We ran DFT (PBE) on a (110)-oriented tetragonal intermetallic FeCu surface (space group P4/mmm) (5.2 Å thick film) and found that its specific surface energy is 2.14 J m-2. When tetragonal zinc indium gallium telluride ZnInGaTe4 (space group I-4) is calculated with r2SCAN meta-GGA (remark: doubtful), the electron band mass is 0.14 m_0. We ran PBE0@PBE on tetragonal hafnium(IV) oxide and found that its calculated maximum gap around the Fermi energy is 7.207 eV and its calculated HOMO-LUMO gap is 7.207 eV. As measured, HfO2 (amorphous) has a band gap of 5.7 eV (electron energy loss spectroscopy). When a (010)-oriented orthorhombic platinum palladium silicide PtPdSi2 surface (space group Pmc21) (6.1 Å thick film) is calculated with DFT-LDA (remark: doubtful: it includes the strain energy of another functional's geometry), the specific surface energy is 2.30 J m-2. When the neutral O self-interstitial in monoclinic GeSi3O8 (space group C2) (cell size N_atoms = 24) is calculated with HSE06@PBE, the calculated maximum gap around the Fermi energy is 5.887 eV and the calculated HOMO-LUMO gap is 5.887 eV. When a (100)-oriented antiferrodistortive strontium titanium trioxide surface (11.0 Å thick film) is calculated with SevenNet-l3i5 (machine-learned potential), the specific surface energy is 0.90 J m-2. We ran RPBE on tetragonal intermetallic Nb5CrGa2 (space group P-4m2) (remark: doubtful: it includes the strain energy of another functional's geometry) and found that its heat of formation is -0.10 eV atom⁻¹. We ran vdW-DF-C09 on a (11-20)-oriented B4 magnesium monoxide surface (9.9 Å thick film) and found that its ionisation energy is 5.48 eV. Measurements on MgO (Fm-3m) find an ionisation energy of 6.7 eV (MIES). We ran DFT (PBE) on In substituting for Cd in α-CdSO4 (space group Pmn21) (1 in 4) and found that its calculated maximum gap around the Fermi energy is 1.738 eV and its calculated HOMO-LUMO gap is 0.000 eV. We ran vdW-DF2 on beta-GaS (space group P63/mmc) and found that its electron band mass is 0.14 m_0. We ran DFT (PBEsol) on a (100)-oriented tetragonal Pb2SSe surface (space group P4/nmm) (8.6 Å thick film) and found that its specific surface energy is 0.33 J m-2. When a (010)-oriented orthorhombic rubidium aluminate surface (space group Pna21) (11.9 Å thick film) is calculated with DFT (PBEsol), the E_vac − E_CBM is 1.77 eV. When Si2N2O (space group Cmc21) is calculated with B3LYP, the calculated band gap is 6.90 eV. When rhombohedral cesium bismuth fluoride CsBiF4 (space group R-3m) is calculated with PBE0@PBE, the calculated band gap is 6.86 eV. When tetragonal hafnium tantalum carbide Hf4TaC5 (space group I4/m) is calculated with MS2, the average DOS within approximately ±0.4 eV of the Fermi level is 0.177 states/eV per atom. When the (11-20) surface of AuAg (space group R-3m) (7.3 Å film) is calculated with DFT (PBE), the mean NN distance is 2.859 Å, the extent of the slab's atomic coordinates along the surface normal is 5.786 Å and the shortest interatomic distance d_min is 2.833 Å.